DFT results

Zn on Si's site in diamond cubic Si (Fd-3m) (charge 0, spin 1, about C3v symmetry, nucleus: Si with 4 Si at 2.36 to 2.37 Å, 5.94 Å from the atom with the most spin, mean of 6 alike) was studied in PBEsol on HSE06 geometries (remark: the ground state is unsure; sensitive to the k-mesh), where its net spin on the atom (in its Voronoi cell) equals 0.029 electrons.